KAuS2 in C2/m was studied in HSEsol, where its calculated least direct gap equals 2.23 eV, its density equals 4.59 g/cm³ and its energy above competing phases equals 30 meV/atom.

HP2O2F3 in P1 was studied in r2SCAN+D4, where its calculated least direct gap equals 4.07 eV.

Within r2SCAN+rVV10, TlRhTeBr2 in C2/m is found to have a calculated least direct gap of 1.25 eV.

Within HSE06, CdTe2 in Pa-3 is found to have a calculated least direct gap of 1.39 eV.